DFT results

C40H60N2O6 in P-1 by PET-OMAD-S+D3(BJ) (machine-learned potential) (remark: doubtful: the cell isn't fully relaxed) → lowest optical-branch frequency at the BZ center (negative for an imaginary mode) 27.03 cm⁻¹
titanium orthosilicate in Cmmm by rigid-ion Morse (force field) → lowest optical-branch frequency at the BZ center (negative for an imaginary mode) 38.25 cm⁻¹
Fe2PtPdNi4 in P4/mmm by DFT-LDA → lowest optical-branch frequency at the BZ center (negative for an imaginary mode) 121.8 cm⁻¹
ZrRu6Si5 in Cmmm by PET-OMat-S (machine-learned potential) → lowest optical-branch frequency at the BZ center (negative for an imaginary mode) 74.58 cm⁻¹
Cr4Mo3 in C2/m by PET-OMat-S (machine-learned potential) → lowest optical-branch frequency at the BZ center (negative for an imaginary mode) 179.8 cm⁻¹
Cr4Mo in R-3m by GGA-PBEsol → lowest optical-branch frequency at the BZ center (negative for an imaginary mode) 244.4 cm⁻¹
Ir3PbB in R-3m by MACE-MPA-0 (machine-learned potential) → lowest optical-branch frequency at the BZ center (negative for an imaginary mode) 57.29 cm⁻¹
Gd3O in P6322 by SevenNet-l3i5 (machine-learned potential) → lowest optical-branch frequency at the BZ center (negative for an imaginary mode) 49.93 cm⁻¹
WPt5 in P-62m by EAM (force field) → lowest optical-branch frequency at the BZ center (negative for an imaginary mode) 51.78 cm⁻¹
Zn2SnHfO6 in R3 by SevenNet-l3i5 (machine-learned potential) → lowest optical-branch frequency at the BZ center (negative for an imaginary mode) 67.22 cm⁻¹
In2WO6 in C2/m by PET-OMat-S (machine-learned potential) → lowest optical-branch frequency at the BZ center (negative for an imaginary mode) 45.32 cm⁻¹
Mg2Zn2SeTe3 in P-4m2 by GGA-PBEsol → lowest optical-branch frequency at the BZ center (negative for an imaginary mode) 36.54 cm⁻¹, threshold energy for strong absorption (10 per micrometer) 2.494 eV, reflectivity at 589 nm 25.65 %, n(589 nm) 3.039, k (589 nm) 0.190, n(193 nm) 1.620